Calculated properties

At the DFT (LDA) level, tetragonal PbTiO3 [P4mm] (biaxially strained by -1.5% in the (001) plane) shows a theoretical electronic band gap of 1.54 eV.

At the DFT (LDA) level, α-Si3N4 (biaxially strained by +2.4% in the (0001) plane) shows an a-axis lattice constant of 7.923 angstrom, a unit cell dimension c of 5.535 angstrom, a crystal density of 3.096 g cm⁻³, an average nearest-neighbor distance of 1.740 angstrom, a shortest center-to-vertex distance in the Si coordination polyhedron of 1.731 angstrom and a longest Si–neighbour distance in the first coordination sphere of 1.762 angstrom. As measured, unstrained Si3N4 (α hexagonal, P31c) has a density of 3.18 g/cm³ (theoretical density). As measured, unstrained Si3N4 (α, P31c) has a = 7.748, c = 5.617 Å (polycrystal, X-ray diffraction).

At the DFT-PBEsol level, Fe2PtNi [Cmmm] (biaxially strained by -1% in the (010) plane) shows a magnetization M of 1.58 μ_B/atom.

According to DFT (r2SCAN), ordered PtGe0.5Si0.5 [Pmc2_1] (biaxially strained by +3% in the (001) plane, cell otherwise fixed) has an average nearest-neighbor distance of 2.439 angstrom, a shortest center-to-vertex distance in the Pt coordination polyhedron of 2.382 angstrom and a longest Pt–neighbour distance in the first coordination sphere of 3.086 angstrom.